Compound	Symmetry	Theory	Volume [Å³ per atom]
ordered W0.5Mo0.5Te0.5SSe0.5	Pm	r2SCAN+rVV10	20.8
YLu3O6	P3m1	DFT-PBEsol	12.7
Zn3HfMg2	P4/mmm	DFT (LDA)	16.1
YSc3Al2N6	P2/m	r2SCAN+SOC	11.0